First-principles data

Compound & System & Method & Remark & Reaction energy without zero-point or thermal corrections [eV] & ΔG at 200 °C with each gas at 1 bar [eV] & ΔG at 300 °C with each gas at 1 bar [eV] & ΔG at 400 °C with each gas at 1 bar [eV] \\
\hline
reaction Rh(C2H4)2Cp(g) + 1/4 CH3OH(g) → Rh(s) + 2 C2H4(g) + 5/2 C2H2(g) + 1/4 CO(g) + 1/2 H2(g) & - & RPBE//rev-vdW-DF2 & this method missed its lab check, putting depositions too far uphill & 5.19 & 1.74 & 1.11 & 0.47 \\
deposition of NbSi$_2$(s) from NbF$_5$(g) and 13/4 SiH$_4$(g), releasing 5/4 SiF$_4$(g) and 13/2 H$_2$(g) & - & optB88-vdW//rev-vdW-DF2 & this method missed its lab check, putting depositions too far uphill & -3.23 & -4.87 & -5.18 & -5.51 \\
reaction MoO2Br2(g) + H2O(g) → Mo(s) + 3/2 O2(g) + 2 HBr(g) & - & optB88-vdW//rev-vdW-DF2 & this method missed its lab check, putting depositions too far uphill & 8.13 & 7.00 & 6.82 & 6.63 \\
the reaction Ru(C2H5)Cp(CO)2(g) + 2 HCHO(g) → Ru(s) + 7/2 C2H2(g) + 4 CO(g) + 7/2 H2(g) & - & RPBE//rev-vdW-DF2 & this method missed its lab check, putting depositions too far uphill & 9.91 & 3.33 & 2.19 & 1.03 \\
reaction MoO2Br2(g) + 5/3 Si3H8(g) → MoSi2(s) + SiBr2(g) + 2 SiO(g) + 20/3 H2(g) & - & rev-vdW-DF2 & this method missed its lab check, putting depositions too far uphill & 0.95 & -3.14 & -3.91 & -4.68 \\
reaction B2H6(g) → 2 B(s) + 3 H2(g) & - & optB88-vdW//rev-vdW-DF2 & not checked against measurements & 0.03 & -1.26 & -1.46 & -1.67 \\
reaction 1/2 [IrCl3]2(g) + 1/2 SiH3CH3(g) → Ir(s) + 1/2 SiCl3CH3(g) + 3/2 HCl(g) & - & RPBE//rev-vdW-DF2 & this method missed its lab check, putting depositions too far uphill & -2.97 & -3.56 & -3.67 & -3.79 \\
reaction Co(tmeda)Cl2(g) + 8/3 SiH4(g) → CoSi2(s) + tmeda(g) + 2/3 SiHCl3(g) + 5 H2(g) & tmeda: tetramethylethylenediamine & r2SCAN+rVV10//rev-vdW-DF2 & this method missed its lab check, putting depositions too far uphill & -1.84 & -3.53 & -3.83 & -4.15 \\
the reaction Ni(iPr-amd)2(g) + 6 SiH2Cl2(g) → NiSi2(s) + 2 CH3CH(CH3)NC(CH3)NC(CH3)CH3(g) + 4 SiHCl3(g) + 5 H2(g) & iPr-amd: N,N'-diisopropylacetamidinate & r2SCAN+rVV10//rev-vdW-DF2 & this method missed its lab check, putting depositions too far uphill & -0.55 & -3.40 & -3.89 & -4.39 \\
reaction 2 TaBr5(g) + 13/2 [AlH(CH3)2]2(g) → Ta2Al(s) + 5 Al(CH3)3(g) + 4 Al(CH3)2Br(g) + 3 Al(CH3)Br2(g) + 13/2 H2(g) & - & optB88-vdW//rev-vdW-DF2 & this method missed its lab check, putting depositions too far uphill & 0.75 & -6.90 & -8.38 & -9.86 \\
reaction 2 WO2Cl2(g) → W(s) + WOCl4(g) + 3/2 O2(g) & - & r2SCAN+rVV10//rev-vdW-DF2 & this method missed its lab check, putting depositions too far uphill & 7.35 & 7.13 & 7.09 & 7.05 \\
net ALD reaction TaF$_5$(g) + 13/4 SiH$_3$N(CH$_3$)$_2$(g) → TaSi$_2$(s) + 13/2 H$_2$(g) + 13/4 CH$_3$NCH$_2$(g) + 5/4 SiF$_4$(g) & - & RPBE//rev-vdW-DF2 & this method missed its lab check, putting depositions too far uphill & 1.98 & -2.44 & -3.20 & -3.98 \\